r²SCAN+rVV10 gives the (110) surface of Ti2Ru3Ni2Al3 (space group P4mm) (4.3 Å film) an electronic density of states near the Fermi level (within about 0.2 eV) of 0.694 states/eV per atom.